DFT results

At the PBE0-D3(BJ)//ωB97X-D3(BJ) level, the reactant complex of the gas-phase reaction Ru(tmm)(CO)2 + SiH3NHSiH3 → RuH(N(SiH3)2)(tmm)(CO)2 (singlet; second reactant: a molecular model of an imide bridge; surface modeled: silicon nitride; tmm: trimethylenemethane) (remark: not checked against measurements) shows a ΔH(298 K) relative to separated reactants of -124.1 kJ mol⁻¹.
At the PBEsol (partly with r2SCAN force constants) + T-matrix level, a substitutional W impurity at the C site (W_C) in zinc-blende silicon carbide (charge +4, W relaxed off the site, like an interstitial beside a vacancy) (remark: not checked against measurements; the defect's scattering is probably a little low; a weak resonance can come from the cell's size) shows a phonon frequency at the scattering resonance of 2.6 THz.
According to GGA-PBEsol, Ni at the Σ9 (221)[1-10] symmetric tilt grain boundary in fcc Rh (one solute atom per 0.87 nm²) (remark: the same calculation in r2SCAN missed its lab check) has a solute segregation energy to the lowest-energy site from a substitutional site in bulk Rh (negative if bound) of -0.12 eV.
At the r2SCAN ΔSCF on r2SCAN+rVV10 geometries level, a C atom (bonded to 3 H and C; one of 3 alike) of intact adsorbed tBuCOOH on Ru(0001), with a quarter layer of O in hcp hollows (2×2) (coverage 0.99 per nm²) (remark: its lab check passed, but had no case like this; the hole is probably overscreened in this small cell; a charge-transfer final state, so the main line may lie higher) shows an E_B(C 1s) (E_F = 0, calibrated to one experimental line) of 285.49 eV.
According to GGA-PBEsol, Ti-substituted Pca2₁ ZrO2, 25% of cation sites (stress-free, one quasi-random Zr24Ti8O64 cell, uniform polarization reversal with the polar and spacer layers swapping roles) (remark: not checked against measurements) has a relative energy of the reversed state (initial state = 0, dopants not redistributed) of -13.6 meV per formula unit and a half the switched polarization along c of 45.9 μC cm⁻².
At the HSE level, a substitutional Sr impurity at the Mo site (Sr_Mo) in 2H-molybdenum disulphide in P63/mmc, no. 194 (with the pure elements as reservoirs) (remark: a lower state may be missing; a hybrid suits this metal reservoir poorly; not checked against measurements) shows a formation energy for E_F in the middle of the band gap of 4.78 eV, a defect charge state q (E_F at midgap) of -1 e, a formation energy at the VBM for charge state -1 of 5.51 eV and a formation energy at the VBM for charge state -2 of 6.42 eV.
At the a mean-field microkinetic model on optB88-vdW//rev-vdW-DF2 (worse than guessing on published processes) level, Mo growth on Mo(110) by thermal ALD, half-cycle A: MoF5, half-cycle B: HCOOH (doses: 10 Pa for 2 s then 100 Pa for 10 s, with 5 s purges) (remark: this model missed its lab check; saturation is unsure, as dense layers rebuild the surface; no growth of Mo, with solid MoO2 favoured; that may be false, as this functional puts deposition too far uphill) shows a net areal density of Mo atoms added per cycle at 200 °C of 0.00 atoms/nm², a net areal density of Mo atoms added per cycle at 300 °C of 0.00 atoms/nm² and a net areal density of Mo atoms added per cycle at 400 °C of 0.00 atoms/nm².
According to ωB97X-D3(BJ), gaseous GaCl3(py)⁻ (doublet, anion of: trichloro(pyridine)gallium) has a zero-point energy of 2.498 eV.
According to one-shot HSE06 on r2SCAN+rVV10 orbitals and geometries, a freestanding (001)-oriented tetragonal HfO2 (P42/nmc) thin film with a thickness of 6 cation layers (indexed on a 3.6 × 3.6 × 5.2 Å cell, at -1.5% biaxial strain, bare) (remark: not checked against measurements; the k-mesh can miss a band edge) has an E_vac − E_VBM averaged over both surfaces of 8.67 eV, an E_ea averaged over the two sides of 3.05 eV and a calculated VBM–CBM gap (counting any surface states) of 5.6 eV.
According to HSE, a substitutional As impurity at the O site (As_O) in low quartz (silica) (net spin 0 μB at charge +3 and 1 μB at charge +2) (remark: it has rearranged away from the named sites; an unsure charge correction; a lower state was found; such values missed their lab check) has a Franck–Condon energy E_FC in final charge state +3, from the ground-state geometry of initial charge state +2 of 1.66 eV, an electron–phonon coupling strength (Huang–Rhys factor) in charge state +3, from the geometry of charge state +2 of 49, an effective vibrational quantum ħΩ at charge +3 along the generalized coordinate Q between charge states +3 and +2 of 29 meV, a Franck–Condon energy E_FC in final charge state +2, from the ground-state geometry of initial charge state +3 of 2.09 eV, an electron–phonon coupling strength (Huang–Rhys factor) in charge state +2, from the geometry of charge state +3 of 96 and an effective vibrational quantum ħΩ at charge +2 along the generalized coordinate Q between charge states +3 and +2 of 19 meV.
According to r²SCAN, an In atom (bonded to 5 O and 1 H; to 5 O without the defect; 1.77 Å from the defect) at interstitial H (charge -1; as H on metal; nearest metals Zn at 1.6 Å, In at 1.8 Å, Ga at 2.5 Å, Zn at 3.0 Å and In at 3.2 Å) in amorphous InGaZnO4 cooled from the melt at 270 K/ps (remark: such values missed their lab check, which had only other elements; a learned potential made the glass; usually not the lowest form at this charge) has a ¹¹⁵In quadrupolar coupling constant C_Q of -249 MHz and an asymmetry η_Q of the quadrupole coupling tensor of 0.64.
At the HSE06 (relaxed in HSE06) level, self-trapped holes (a peroxide at charge +2) in amorphous Ga-Zn oxide (Ga:Zn = 2:1) (on atoms within a few Å of an O site at the top of the valence band, originally bonded to Ga at 1.86 Å, Zn at 1.88 Å, Zn at 2.00 Å) (remark: a learned potential made the glass; not checked against measurements, and a related check on crystals missed; one site in one model; includes a lasting rearrangement of the glass; a lower form of another sort isn't counted) shows an effective electron–electron correlation energy U of -0.11 eV.
At the r2SCAN+rVV10 level, a freestanding (112)-oriented tetragonal Hf0.5Zr0.5O2 (P42/nmc) thin film with a thickness of 8 cation layers (indexed on a 3.6 × 3.6 × 5.2 Å cell, Hf and Zr in alternate planes, with 1 × (3 O replaced by 2 N) on each face per 37 Å² cell) (remark: not checked against measurements; it may have no barrier to the lower form; only metastable) shows a surface energy σ (mean of both faces, relative to the crystal and free NH3 and H2O at 0 K) of 3.9 J/m², a ΔE vs. bulk m-phase (P21/c) and free NH3 and H2O at 0 K of 1215.7 meV per cation, an E − E_min (E_min: lowest energy found for this film) of 44 meV per cation and an absolute electrostatic potential energy difference between the vacuum regions on either side of the slab of 0.08 eV.
At the ωB97M-V/SMD//B3LYP-D4 level, HCl-mediated In–Sb bond scission in the InSb model cluster In(OH)2(H2O)-SbH2 in water (3 further explicit waters, etchant at 1 mol/L, its parts already together, a path on which the metal first binds the new group) (remark: this method missed its lab check; the vibrations don't confirm a saddle; includes the metal's uptake of water; the metal may hold too few waters) shows a Gibbs free energy of TS3 (In-Sb bond cleavage) relative to the separated reactants at 25 °C of 8.3 kJ mol⁻¹.
According to LDA, zinc and titanium co-doped zinc blende GaN, 25 at.% Zn and 25 at.% Ti on the cation sublattice (stress-free, one quasi-random Ga24Zn12Ti12N48 cell) (remark: not checked against measurements) has a relative energy with respect to the wurtzite phase of 17.5 meV per formula unit.
At the harmonic transition-state theory on RPBE//rev-vdW-DF2 level, AlH3* → AlH2* + H* on the Al-terminated Al3Ta(110) surface shows a decadic logarithm of the forward rate coefficient in s⁻¹ at 200 °C of 6.6, a decadic logarithm of the forward rate coefficient in s⁻¹ at 300 °C of 7.9, a decadic logarithm of the forward rate coefficient in s⁻¹ at 400 °C of 8.8 and a log10 γ at 300 °C, γ = reaction probability per gas-surface collision of 0.0.
According to ωB97M-V//ωB97X-D3(BJ), the gas-phase dissociative ionization e⁻ + AlH2(OEt) → AlH2⁺ + OEt + 2 e⁻ (remark: not checked against measurements; a structure keeps a stray imaginary mode) has a minimum energy thermochemically required for the reaction at 0 K of 11.91 eV.
According to HSE06 on r2SCAN geometries, a Ga atom (neighbours O at 1.84, 1.88, 1.92 and 1.99 Å; nearest metal Ga at 2.72 Å; 1.82 Å from the defect) at an O vacancy holding one H (charge 0; as H on metal; the missing O was bonded to 3 Ga; nearest metals Ga at 1.8 Å, Ga at 1.8 Å, Ga at 2.5 Å, Ga at 3.1 Å and Ga at 3.4 Å) in non-crystalline Ga2O3 (remark: a learned potential made the glass; this form is never the stable one in HSE06) has a local s spin magnetization inside the PAW sphere of 0.018 electrons, a l = 1 projected spin population in the atom's PAW augmentation sphere of 0.027 electrons and a net spin of d character in the atom's projector augmented-wave sphere of 0.011 electrons.
According to HSE06 ΔSCF on r2SCAN+rVV10 geometries, an O atom (in Cl2MoO; bonded to Mo) of reacted MoO2Cl2 (split into Cl2MoO (on N) and O (on Si)) on dimerized Si(100) (2×1) fully covered by NH2/H pairs, one per dimer, with the NH2 groups in line along one side of the row (coverage 0.85 per nm²) (remark: its lab check passed, but had no case like this; other products may be lower) has an E_B(O 1s) (adsorbate-free surface E_vac = 0, calibrated to one experimental line) of 534.68 eV.
According to r2SCAN on r2SCAN+rVV10 geometries, a vacuum-separated ZrO2 (111) slab containing 5 cation layers and constructed from the monoclinic structure (space group P21/c) (with 3 HCl taken up on each face per 49 Å² cell) (remark: not checked against measurements; sensitive to the arrangement of H) has an absolute electrostatic potential energy difference between the vacuum regions on either side of the slab of 0.00 eV.
At the PBE0-D3(BJ)/SMD//B3LYP-D4 with 12 explicit outer waters level, the acid–base equilibrium HSO3⁻ ⇌ H⁺ + SO3²⁻ in aqueous medium (ligand, in any protonation state: sulfite) (remark: the method's mean absolute error on like measurements is 1.6 log units) shows an acid ionization constant (pK_a) at 25 °C of 5.8.
At the LAK on r2SCAN geometries level, Sb-doped InGaZnO4 (R3m, 11.1% of Zn sites substituted, 1.4×10²¹ cm⁻³) (crystal with Ga and Zn in separate layers, periodic array of neutral dopants, at the undoped r2SCAN lattice, no spin-orbit coupling) (remark: the same calculation in HSE06 missed its lab check) shows an optical effective mass along the c axis (undoped host, rigid bands, same electron concentration) of 0.518 m_0 and a Drude effective mass transverse to the c axis of the dopant-free host with the same number of electrons in rigid bands of 0.444 m_0.
At the GGA-PBEsol level, the 4-formula-unit SrTiO3 perovskite supercell with 1 Cd substituted for Sr (stress-free, space group P1, pseudocubic axes a ≤ b ≤ c, single domain at 0 K and fixed strain) (remark: the same calculation in r2SCAN+rVV10 missed its lab check; a very soft mode makes the permittivity uncertain along one axis; functionals disagree over twofold along one direction; functionals disagree on how polar it is; the cell is polar, so this may be a frozen ferroelectric's response; omits the quantum motion that keeps real SrTiO3 non-polar) shows a mean zero-frequency dielectric permittivity ε(0) of 1010, an ε_s along a of 2770, a static relative permittivity along the b axis of 120 and a static dielectric constant along c of 139.
At the transition-state theory on rev-vdW-DF2//r2SCAN+rVV10 level, the reaction H* + H* → H2(g) (recombinative desorption) at neighbouring atoms of two dimers in one row (Si-H and Si-H) on otherwise bare Si0.75Ge0.25(001)-2×1 surface, biaxially strained by −1.0% to match the in-plane lattice of Si (2.36 nm² cell) (remark: r2SCAN+rVV10 missed its lab check on barriers; one random arrangement of the alloy) shows a log10 of k in 1/s for the activated step at a temperature of 400 °C of 0.7, a log10 of k in 1/s for the activated step at a temperature of 600 °C of 3.6, a log10 of k in 1/s for the activated step at a temperature of 800 °C of 5.5 and a log10 of k in 1/s for the activated step at a temperature of 1000 °C of 6.7.
According to scalar-relativistic LDA, an isolated pair of neutral V and Ga atoms (lowest electronic state found, relative to the separate atoms) (remark: not checked against measurements) has an E_int at R = 1.2 Å of 36.10 eV, an E_int at R = 1.3 Å of 22.88 eV, an E_int at R = 1.4 Å of 14.51 eV, an E_int at R = 1.5 Å of 8.835 eV, an E_int at R = 1.6 Å of 5.174 eV and an E_int at R = 1.8 Å of 0.804 eV.
According to LDA, an anatase TiO2 supercell of 12 formula units with 2 Ti replaced by Sc and 1 O vacancy (lowest arrangement found, stress-free, space group P1, the ideal anatase cell's axes a ≤ b, single domain at 0 K and fixed strain) (remark: the same calculation in r2SCAN+rVV10 missed its lab check; the cell is polar, so this may be a frozen ferroelectric's response) has a lowest principal value of the static dielectric constant κ of 20.8, an intermediate principal static relative permittivity of 35.4 and a largest principal zero-frequency dielectric constant of 42.0.
At the r²SCAN level, slip by [010] on (001) in CoSi in P213 (between atomic planes 1.28 Å apart) shows a length of the slip vector, b of 4.383 Å.
According to optB88-vdW//r2SCAN+rVV10, tetrakis(dimethylamido)hafnium adsorbed on a full inhibitor layer of butanal (bound by butanal → C4H7O* + ½ H2; 4.0 per nm²) on bare W(110) (1.48 nm² cell) (remark: not checked against measurements) has an energy change on adsorption of the intact molecule (negative if bound) of -0.91 eV.
According to ωB97M-V/C-PCM//B3LYP-D4 with no outer waters, the aqueous-phase displacement of H2O from the [Zn(H2O)6]²⁺ ion by I⁻ to form [ZnI(H2O)5]⁺ (remark: the same calculation in ωB97M-V/SMD missed its lab check) has a log₁₀ K_bind (25 °C) of 3.1.
At the GGA-PBEsol level, Hf0.5Zr0.5O2:Ca (Pca2₁, 3.12% cation-site substitution, 1.56% of O sites vacant for charge balance) ((001) film at 0% biaxial strain, one quasi-random Zr16Hf15CaO63 cell, uniform polarization reversal with the polar and spacer layers swapping roles) (remark: not checked against measurements) shows a ferroelectric switching barrier of 53.3 meV per formula unit, a relative energy of the reversed state (initial state = 0, dopants not redistributed) of 17.4 meV per formula unit and a half the switched polarization along c of 50.0 μC cm⁻².
At the LAK on r2SCAN geometries level, an In atom (bonded to 6 O at 2.05 to 2.50 Å) in a-InGaZnO (In:Ga:Zn = 2:3:1) (defect-free, quenched sample 1) (remark: such values missed their lab check, which had only other elements; a learned potential made the glass) shows a ¹¹⁵In quadrupolar coupling constant C_Q of 334 MHz.
According to HISS, Tc on Si's site in zinc-blende SiGe in F-43m (an ordered alloy, net spin 2 μB at charge +1 and 1 μB at charge 0) (remark: such values missed their lab check) has a vertical optical emission energy, conduction band to defect, charge +1 before capture of 1.01 eV, an optical ionization energy (vertical) for electron detrapping from charge 0 of 1.18 eV, a vertical photoluminescence energy for hole capture at charge 0 of 0.17 eV and a Franck-Condon photoionization energy for hole release from charge +1 of 0.34 eV.